Relaxed structures from a DFT study of Si on Al's site at the perfect basal screw dislocation in AlN (P63mc)

They can include metastable forms and reference structures, such as a clean host or a free molecule. Learned potentials proposed many of the starting structures, and made any amorphous part.

The defect in the dipole's cell (Al287N288Si, charge +1), relaxed in r2SCAN:
576
Lattice="16.2484 -14.9327 1.5532 16.1962 14.9327 -1.5536 0 0 12.4276" pbc="T T T"
N 22.729 7.171 -0.654
Al 10.131 7.765 -0.597
Al 20.933 7.769 -0.478
N 20.94 9.667 -0.457
Al 11.933 10.244 -0.45
N 20.929 4.705 -0.372
Al 11.944 5.286 -0.386
N 11.928 7.181 -0.438
N 17.328 7.185 -0.367
Al 15.533 7.772 -0.36
N 15.535 9.667 -0.361
Al 17.329 10.256 -0.356
N 15.538 4.693 -0.28
Al 17.329 5.291 -0.292
N 17.326 12.154 -0.287
Al 15.533 12.739 -0.263
N 11.93 2.189 -0.163
Al 20.901 2.808 -0.223
N 17.315 2.201 -0.118
Al 15.528 2.798 -0.131
N 15.557 -0.296 0.12
Al 17.342 0.308 0.096
N 20.938 -0.305 0.183
Al 11.961 0.29 0.16
N 3.775 2.204 0.182
Al 29.059 2.789 0.177
N 17.337 -2.805 0.292
Al 15.558 -2.182 0.266
Al 22.699 0.323 0.252
N 25.398 2.187 0.318
N 11.967 -2.803 0.359
Al 20.952 -2.2 0.385
N 10.204 -0.311 0.354
Al 10.177 -2.194 0.504
Al 7.446 2.788 0.518
N 10.168 -5.276 0.625
Al 22.757 -4.674 0.625
N 22.74 -2.776 0.596
N 7.44 4.685 0.581
Al 25.444 5.268 0.603
N 26.383 -5.27 0.932
Al 6.537 -4.673 0.932
N 9.212 7.172 0.94
Al 23.643 7.762 0.874
N 6.526 -2.774 0.961
Al 23.66 2.788 1.038
N 23.662 4.684 0.975
Al 9.227 5.273 0.952
Al 26.396 -2.194 1.054
N 20.024 7.187 1.092
Al 12.837 7.768 1.123
N 12.839 9.661 1.11
Al 20.028 10.254 1.114
N 28.183 -2.795 1.198
Al 4.735 -2.199 1.173
N 26.419 -0.307 1.205
N 9.181 2.186 1.235
N 12.848 4.69 1.194
Al 20.021 5.294 1.181
N 14.632 7.181 1.194
Al 18.229 7.774 1.178
N 18.232 9.669 1.189
Al 14.633 10.252 1.193
Al 6.485 0.323 1.304
N 18.23 4.699 1.269
Al 14.639 5.286 1.258
N 14.632 12.149 1.274
Al 18.229 12.74 1.274
N 4.723 -0.3 1.373
N 31.781 -0.292 1.436
Al 28.177 0.288 1.397
N 14.627 2.197 1.439
N 19.993 2.199 1.373
Al 12.84 2.797 1.376
Al 18.214 2.802 1.412
Al 1.122 0.301 1.46
N 14.651 -12.736 1.669
Al 18.245 -12.138 1.695
N 12.879 -0.309 1.729
N 18.243 -0.302 1.672
Al 14.652 0.302 1.656
Al 20.026 0.31 1.687
N 28.149 2.195 1.715
N 18.251 -10.224 1.829
Al 14.673 -9.679 1.833
N 14.716 -7.731 1.817
N 14.668 -2.813 1.826
Al 18.25 -2.195 1.837
Al 4.687 2.804 1.778
N 12.882 -10.235 1.91
Al 20.051 -9.646 1.924
Al 18.247 -7.16 1.944
N 18.25 -5.276 1.92
Al 14.651 -4.693 1.932
N 20.037 -2.789 1.937
Al 12.869 -2.2 1.883
Al 9.226 0.274 1.899
N 6.439 2.177 1.938
Al 26.37 2.794 1.884
N 20.029 -7.75 2.007
Al 12.854 -7.167 1.973
N 12.872 -5.286 1.997
Al 20.055 -4.681 1.996
N 23.72 -0.295 1.951
N 9.242 -2.782 2.102
N 26.381 4.683 2.107
Al 6.508 5.269 2.123
N 9.245 -7.764 2.169
Al 23.669 -7.17 2.236
N 23.673 -5.268 2.202
Al 9.248 -4.681 2.195
Al 23.674 -2.19 2.161
N 7.458 -5.268 2.461
Al 25.469 -4.679 2.47
Al 7.458 -2.19 2.503
Al 22.726 5.271 2.539
N 22.729 7.17 2.453
Al 10.131 7.764 2.51
N 25.456 -2.778 2.562
N 10.157 4.683 2.553
Al 20.934 7.769 2.629
N 3.824 -2.781 2.726
N 7.506 -0.295 2.711
N 22.656 2.176 2.725
N 20.93 4.705 2.735
Al 11.944 5.285 2.721
N 11.928 7.18 2.669
N 17.328 7.184 2.74
Al 15.533 7.772 2.747
N 15.535 9.667 2.746
N 20.941 9.667 2.65
Al 11.933 10.244 2.657
Al 29.087 -2.197 2.78
Al 25.44 0.271 2.766
Al 10.155 2.797 2.777
N 15.538 4.692 2.827
Al 17.329 5.29 2.815
Al 17.329 10.257 2.751
N 17.326 12.154 2.82
Al 15.532 12.74 2.844
N 29.094 -0.298 2.934
N 11.93 2.188 2.943
Al 20.902 2.807 2.884
N 2.027 -0.291 2.987
Al 3.811 0.308 2.975
Al 30.873 0.294 3.008
N 17.315 2.197 2.988
Al 15.529 2.797 2.976
N 17.343 -12.726 3.224
Al 15.554 -12.145 3.238
N 15.556 -0.304 3.224
Al 17.341 0.301 3.202
N 20.937 -0.305 3.289
Al 11.961 0.289 3.267
N 3.777 2.201 3.289
Al 29.058 2.788 3.285
N 15.561 -10.233 3.379
Al 17.358 -9.655 3.401
N 17.35 -2.789 3.398
Al 15.559 -2.197 3.372
Al 22.699 0.323 3.358
N 25.398 2.187 3.425
N 20.955 -10.227 3.477
Al 11.968 -9.658 3.494
N 11.974 -7.759 3.535
N 17.352 -7.758 3.474
Al 15.576 -7.163 3.471
N 15.562 -5.28 3.467
Al 17.357 -4.677 3.471
N 11.969 -2.804 3.463
Al 20.951 -2.2 3.491
N 10.204 -0.312 3.46
Al 20.956 -7.169 3.586
N 20.958 -5.273 3.565
Al 11.959 -4.692 3.564
Al 10.179 -2.195 3.61
Al 7.446 2.788 3.625
Al 10.161 -7.174 3.704
N 10.169 -5.278 3.73
Al 22.756 -4.675 3.731
N 22.74 -2.777 3.702
N 7.44 4.685 3.687
Al 25.446 5.269 3.709
N 22.747 -7.763 3.761
N 26.383 -5.27 4.039
Al 6.537 -4.674 4.039
N 9.212 7.172 4.047
Al 23.645 7.762 3.98
N 6.527 -2.774 4.068
Al 23.661 2.788 4.145
N 23.662 4.685 4.082
Al 9.227 5.273 4.059
Al 26.396 -2.195 4.161
N 20.025 7.187 4.2
Al 12.836 7.768 4.23
N 12.839 9.66 4.217
Al 20.028 10.253 4.222
N 28.183 -2.795 4.305
Al 4.735 -2.2 4.28
N 26.419 -0.308 4.312
N 9.181 2.186 4.342
N 12.848 4.688 4.301
Al 20.021 5.294 4.288
N 14.631 7.18 4.301
Al 18.229 7.774 4.285
N 18.232 9.669 4.295
Al 14.632 10.252 4.3
Al 6.485 0.323 4.411
N 18.23 4.698 4.375
Al 14.639 5.285 4.365
N 14.632 12.149 4.381
Al 18.229 12.739 4.381
N 4.723 -0.301 4.48
N 31.78 -0.292 4.543
Al 28.177 0.286 4.504
N 14.628 2.194 4.545
N 19.994 2.2 4.48
Al 12.84 2.794 4.483
Al 18.214 2.8 4.518
Al 1.121 0.299 4.567
N 14.653 -12.732 4.774
Al 18.245 -12.14 4.804
N 12.876 -0.306 4.836
N 18.245 -0.297 4.781
Al 14.652 0.296 4.762
Al 20.027 0.311 4.794
N 28.148 2.191 4.823
N 18.256 -10.238 4.943
N 14.662 -2.795 4.941
Al 18.253 -2.192 4.945
Al 4.686 2.803 4.885
N 12.874 -10.247 5.019
Al 14.662 -9.66 4.956
Al 20.051 -9.645 5.034
N 14.66 -7.76 5.004
Al 18.257 -7.166 5.042
N 18.254 -5.273 5.028
Al 14.658 -4.685 5.027
N 20.04 -2.788 5.044
Al 12.868 -2.198 4.991
Al 9.226 0.273 5.006
N 6.44 2.176 5.046
Al 26.371 2.794 4.991
N 20.046 -7.751 5.123
Al 12.863 -7.17 5.092
N 12.869 -5.281 5.106
Al 20.053 -4.682 5.103
N 23.72 -0.295 5.058
N 9.243 -2.783 5.208
N 26.379 4.681 5.216
Al 6.508 5.269 5.23
N 9.248 -7.763 5.274
Al 23.668 -7.171 5.342
N 23.673 -5.268 5.309
Al 9.25 -4.682 5.301
Al 23.674 -2.191 5.268
N 7.459 -5.268 5.567
Al 25.469 -4.679 5.576
Al 7.458 -2.19 5.609
Al 22.727 5.271 5.646
N 22.732 7.171 5.56
Al 10.13 7.764 5.617
N 25.456 -2.779 5.669
N 10.156 4.684 5.66
Al 20.935 7.768 5.736
N 3.824 -2.782 5.833
N 7.506 -0.295 5.818
N 22.656 2.176 5.832
N 20.931 4.705 5.842
Al 11.943 5.285 5.828
N 11.927 7.18 5.776
N 17.328 7.184 5.847
N 20.941 9.667 5.757
Al 11.932 10.244 5.764
Al 29.087 -2.198 5.887
Al 25.44 0.271 5.873
Al 10.155 2.798 5.884
N 15.538 4.691 5.933
Al 17.329 5.289 5.922
Al 15.532 7.772 5.854
N 15.535 9.666 5.853
Al 17.329 10.256 5.858
N 17.326 12.153 5.926
N 29.094 -0.3 6.042
Al 20.902 2.808 5.991
Al 15.532 12.739 5.95
N 2.027 -0.292 6.095
Al 3.811 0.307 6.082
Al 30.873 0.294 6.114
N 11.93 2.19 6.051
N 17.316 2.199 6.096
Al 15.528 2.795 6.083
N 17.343 -12.732 6.333
Al 15.555 -12.145 6.346
N 15.557 -0.299 6.334
Al 17.341 0.303 6.31
N 20.938 -0.304 6.396
Al 11.96 0.29 6.374
N 3.776 2.201 6.396
Al 29.058 2.788 6.39
N 15.563 -10.242 6.494
Al 17.357 -9.654 6.506
N 17.349 -2.788 6.505
Al 15.559 -2.193 6.48
Al 22.7 0.323 6.465
N 25.398 2.187 6.533
N 20.957 -10.23 6.587
Al 11.967 -9.656 6.6
N 17.35 -7.757 6.582
Al 15.558 -7.172 6.575
N 15.56 -5.28 6.578
Al 17.354 -4.68 6.573
N 11.967 -2.802 6.572
Al 20.952 -2.2 6.598
N 10.203 -0.311 6.567
N 11.961 -7.759 6.653
Al 20.961 -7.168 6.695
N 20.96 -5.271 6.673
Al 11.96 -4.691 6.667
Al 10.178 -2.195 6.717
Al 7.445 2.788 6.732
Al 10.16 -7.172 6.813
N 10.168 -5.276 6.839
Al 22.756 -4.675 6.838
N 22.741 -2.776 6.809
N 7.439 4.685 6.796
Al 25.447 5.269 6.816
N 22.75 -7.764 6.871
N 26.382 -5.271 7.146
Al 6.538 -4.674 7.146
Al 23.647 7.762 7.089
N 6.527 -2.775 7.175
N 23.664 4.685 7.19
Al 9.226 5.273 7.167
N 9.21 7.172 7.155
Al 26.395 -2.195 7.268
Al 23.661 2.788 7.252
N 20.024 7.187 7.306
Al 12.836 7.768 7.337
N 12.839 9.66 7.324
Al 20.028 10.253 7.328
N 28.182 -2.796 7.412
Al 4.735 -2.2 7.386
N 26.419 -0.308 7.419
N 9.18 2.186 7.449
N 12.848 4.689 7.408
Al 20.021 5.294 7.395
N 14.631 7.181 7.408
Al 18.229 7.774 7.392
N 18.232 9.669 7.402
Al 14.632 10.252 7.407
Al 6.485 0.323 7.517
N 18.23 4.698 7.483
Al 14.639 5.285 7.471
N 14.632 12.149 7.488
Al 18.229 12.739 7.487
N 4.723 -0.301 7.587
N 31.78 -0.292 7.649
Al 28.177 0.287 7.61
N 19.994 2.2 7.587
Al 12.84 2.795 7.59
Al 18.214 2.801 7.625
Al 1.121 0.299 7.673
N 14.627 2.195 7.654
N 14.652 -12.733 7.882
Al 18.245 -12.14 7.909
N 12.876 -0.305 7.944
N 18.245 -0.297 7.89
Al 14.652 0.298 7.869
Al 20.027 0.311 7.901
N 28.149 2.193 7.931
Al 18.253 -2.192 8.049
Al 4.686 2.804 7.991
N 12.874 -10.247 8.127
N 18.257 -10.238 8.052
Al 14.662 -9.66 8.063
Al 20.051 -9.645 8.14
N 14.66 -7.76 8.144
Al 18.257 -7.165 8.138
N 18.254 -5.273 8.136
Al 14.658 -4.684 8.127
N 14.662 -2.793 8.052
Al 12.868 -2.197 8.098
Al 9.226 0.273 8.113
Al 26.371 2.794 8.098
N 20.045 -7.751 8.232
Al 12.863 -7.168 8.199
N 12.869 -5.28 8.215
Al 20.053 -4.682 8.209
N 20.04 -2.788 8.152
N 23.72 -0.296 8.165
N 6.439 2.176 8.153
N 9.244 -2.782 8.317
N 26.383 4.683 8.324
Al 6.507 5.268 8.338
N 9.251 -7.763 8.385
N 23.672 -5.268 8.418
Al 9.251 -4.681 8.408
Al 23.673 -2.19 8.375
Al 23.666 -7.171 8.451
N 7.46 -5.268 8.675
Al 25.468 -4.679 8.684
Al 7.459 -2.19 8.716
N 22.73 7.17 8.666
Al 10.13 7.764 8.724
N 25.455 -2.778 8.776
N 10.157 4.684 8.767
Al 22.726 5.271 8.753
Al 20.934 7.769 8.842
N 3.824 -2.782 8.94
N 7.506 -0.295 8.925
N 22.656 2.176 8.939
N 20.93 4.705 8.949
Al 11.943 5.285 8.934
N 11.927 7.181 8.883
N 20.941 9.667 8.864
Al 11.932 10.244 8.87
Al 29.087 -2.198 8.994
Al 25.44 0.271 8.979
Al 10.155 2.798 8.991
N 15.538 4.692 9.04
Al 17.329 5.29 9.028
N 17.328 7.184 8.954
Al 15.533 7.772 8.961
N 15.535 9.667 8.96
Al 17.329 10.257 8.964
N 17.326 12.155 9.033
N 29.093 -0.3 9.148
Al 20.902 2.808 9.098
Al 15.532 12.74 9.058
N 2.028 -0.292 9.201
Al 3.811 0.308 9.188
Al 30.872 0.291 9.219
N 11.93 2.19 9.158
N 17.315 2.198 9.203
Al 15.529 2.797 9.189
N 17.342 -12.729 9.441
N 15.557 -0.3 9.443
Al 17.341 0.303 9.417
Al 15.554 -12.145 9.452
N 20.937 -0.304 9.504
Al 11.961 0.29 9.481
N 3.775 2.203 9.503
Al 29.059 2.789 9.496
N 15.562 -10.235 9.607
Al 17.358 -9.655 9.608
N 17.349 -2.787 9.612
Al 15.559 -2.193 9.588
Al 22.699 0.323 9.572
N 25.398 2.188 9.639
N 20.954 -10.228 9.696
Al 11.97 -9.657 9.705
N 17.351 -7.757 9.688
Al 15.575 -7.162 9.678
N 15.561 -5.279 9.689
Al 17.357 -4.675 9.675
N 11.969 -2.803 9.682
Al 20.951 -2.2 9.705
N 10.204 -0.311 9.675
N 11.978 -7.758 9.772
Al 20.953 -7.17 9.805
N 20.957 -5.273 9.783
Al 11.959 -4.691 9.772
Al 10.179 -2.194 9.825
Al 7.446 2.788 9.839
Al 10.163 -7.174 9.923
N 10.17 -5.277 9.947
Al 22.755 -4.675 9.946
N 22.739 -2.777 9.917
N 7.44 4.685 9.902
Al 25.444 5.269 9.923
N 22.743 -7.764 9.982
Al 23.643 7.763 10.194
N 26.382 -5.27 10.253
Al 6.537 -4.674 10.253
N 6.527 -2.774 10.282
N 23.662 4.685 10.296
Al 9.227 5.273 10.273
N 9.211 7.172 10.262
Al 26.395 -2.194 10.375
Al 23.66 2.788 10.359
N 20.024 7.188 10.413
Al 12.837 7.769 10.444
N 12.839 9.661 10.431
Al 20.028 10.254 10.435
N 28.182 -2.796 10.519
Al 4.735 -2.2 10.493
N 26.419 -0.307 10.526
N 12.848 4.69 10.515
Al 20.021 5.295 10.502
N 14.632 7.181 10.515
Al 18.228 7.774 10.499
N 18.232 9.67 10.509
Al 14.632 10.253 10.514
Al 6.486 0.323 10.624
N 9.181 2.186 10.556
N 18.23 4.699 10.59
Al 14.639 5.286 10.578
N 14.632 12.15 10.595
Al 18.229 12.739 10.595
N 4.723 -0.3 10.694
Al 28.177 0.288 10.717
N 19.993 2.199 10.694
Al 12.839 2.797 10.697
Al 18.214 2.802 10.732
N 31.78 -0.29 10.757
Al 1.123 0.296 10.78
N 14.627 2.197 10.76
N 14.651 -12.736 10.987
Al 18.244 -12.14 11.016
N 18.244 -0.3 10.998
Al 14.652 0.302 10.975
Al 20.027 0.311 11.008
N 28.15 2.197 11.036
N 12.879 -0.308 11.051
Al 4.687 2.804 11.098
N 12.883 -10.235 11.234
N 18.251 -10.229 11.163
Al 14.672 -9.677 11.18
Al 20.049 -9.648 11.249
Al 18.245 -7.159 11.234
N 18.249 -5.276 11.243
Al 14.651 -4.691 11.224
N 14.666 -2.808 11.167
Al 12.868 -2.199 11.207
Al 18.249 -2.194 11.157
Al 9.226 0.274 11.22
Al 26.37 2.793 11.204
N 20.023 -7.751 11.349
N 14.715 -7.73 11.331
Al 12.854 -7.164 11.322
N 12.872 -5.283 11.324
Al 20.054 -4.681 11.316
N 20.036 -2.789 11.26
N 23.72 -0.295 11.272
N 6.439 2.176 11.259
N 9.243 -2.782 11.423
N 26.38 4.682 11.43
Al 6.508 5.269 11.444
N 9.245 -7.764 11.49
N 23.672 -5.268 11.524
Al 9.248 -4.681 11.514
Al 23.674 -2.19 11.481
Al 23.668 -7.17 11.558
N 7.458 -5.268 11.782
Al 25.469 -4.679 11.79
Al 7.457 -2.19 11.823
N 25.456 -2.778 11.883
N 10.157 4.683 11.874
Al 22.725 5.271 11.86
N 3.824 -2.782 12.047
N 7.506 -0.295 12.031
N 22.655 2.176 12.046
Al 29.087 -2.198 12.1
Al 25.44 0.271 12.087
Al 10.155 2.798 12.098
N 2.028 -0.292 12.309
N 29.093 -0.299 12.255
Al 3.811 0.309 12.296
Al 30.872 0.29 12.33
N 17.345 -12.733 12.546
Al 15.555 -12.165 12.558
N 15.565 -10.263 12.706
Al 17.342 -9.674 12.715
N 20.956 -10.229 12.8
Al 11.963 -9.657 12.813
N 17.241 -7.727 12.792
Si 15.559 -7.161 12.789
N 15.56 -5.385 12.793
Al 17.37 -4.687 12.788
N 11.958 -7.76 12.868
Al 20.958 -7.166 12.909
N 20.958 -5.271 12.887
Al 11.955 -4.688 12.882
Al 10.151 -7.172 13.028
N 22.746 -7.763 13.085
